First-principles data

formula, symmetry, case, theory, remark, result
β-MnO2, P42/mnm, -, PBEsol, not the ground state; doubtful, D(E) averaged from about 0.2 eV below to about 0.2 eV above EF 0.210 states/eV per atom; spin polarization near the Fermi level 34.55 %
Cl2MoN2W, P-6m2, at 5 GPa, LDA, -, D(E) averaged from about 0.2 eV below to about 0.2 eV above EF 0.610 states/eV per atom
Co6FePt, P4/mmm, +0.75% biaxial strain in the (110) plane, PBEsol, -, D(E) averaged from about 0.2 eV below to about 0.2 eV above EF 1.155 states/eV per atom; spin polarization near the Fermi level -65.15 %; maximum site-projected spin moment 2.560 μ_B; strain energy 1.653 meV/atom; mean in-plane stress σ∥ (positive = tensile) 3.350 GPa
mercury sulfide, P63/mmc, -, PBEsol, -, D(E) averaged from about 0.2 eV below to about 0.2 eV above EF 0.228 states/eV per atom; average band velocity magnitude at EF 4.416 10⁵ m/s; energy relative to the P63mc (form 1) phase 208.2 meV/atom
CHf2N, R-3m, -, PBEsol, -, D(E) averaged from about 0.2 eV below to about 0.2 eV above EF 0.220 states/eV per atom; average band velocity magnitude at EF 9.127 10⁵ m/s
HfNbSe6Zr, -, "nanosheet, +0.75% biaxial strain in its plane", PBE, doubtful, D(E) averaged from about 0.2 eV below to about 0.2 eV above EF 0.526 states/eV per atom
Ti2SiN, R-3m, +2.25% biaxial strain in the (11-20) plane, r2SCAN, -, D(E) averaged from about 0.2 eV below to about 0.2 eV above EF 0.638 states/eV per atom; average band velocity magnitude at EF 4.052 10⁵ m/s; strain energy 11.55 meV/atom; mean in-plane stress σ∥ (positive = tensile) 6.680 GPa
CuLiN2Pb, P-4m2, at 8 GPa, LAK, doubtful, D(E) averaged from about 0.2 eV below to about 0.2 eV above EF 0.085 states/eV per atom
D022 VNi3, I4/mmm, -, PBE, -, "D(E) averaged from about 0.2 eV below to about 0.2 eV above EF 0.699 states/eV per atom; average band velocity magnitude at EF 2.631 10⁵ m/s; ħω_p (directional average) 3.744 eV; free-carrier plasma energy in the ab plane 3.801 eV; ħω_p,c 3.628 eV; product of resistivity and electron mean free path, averaged over directions 12.05 10⁻¹⁶ Ω m²"
HfSi4W, Cmmm, -, PBE, -, D(E) averaged from about 0.2 eV below to about 0.2 eV above EF 0.325 states/eV per atom
Co2FeNi, P4mm, -, revPBE, -, D(E) averaged from about 0.2 eV below to about 0.2 eV above EF 0.834 states/eV per atom; average band velocity magnitude at EF 3.351 10⁵ m/s; spin polarization near the Fermi level -60.41 %; maximum site-projected spin moment 2.642 μ_B
Hf2N5Nb2Zr, Immm, +0.75% biaxial strain in the (001) plane, PBE, "doubtful: the k-mesh, or the interpolation on it, may be too coarse", D(E) averaged from about 0.2 eV below to about 0.2 eV above EF 0.452 states/eV per atom
BaIr2B2, I4/mmm, on the lattice of BaIr2P2, PBEsol, -, "D(E) averaged from about 0.2 eV below to about 0.2 eV above EF 0.325 states/eV per atom; ħω_p (directional average) 3.250 eV; free-carrier plasma energy in the ab plane 3.562 eV; ħω_p,c 2.514 eV; product of resistivity and electron mean free path, averaged over directions 23.59 10⁻¹⁶ Ω m²; bulk resistivity × MFP, basal plane 19.83 10⁻¹⁶ Ω m²"
ordered PtS0.5Se1.5, Cm, -, r2SCAN, doubtful, D(E) averaged from about 0.2 eV below to about 0.2 eV above EF 0.130 states/eV per atom
BGaNSb, R3m, at 6 GPa, LAK, -, D(E) averaged from about 0.2 eV below to about 0.2 eV above EF 0.088 states/eV per atom
Ti2VCu3, P3m1, on the lattice of Ti2TaCu3, r²SCAN+SOC, -, D(E) averaged from about 0.2 eV below to about 0.2 eV above EF 1.034 states/eV per atom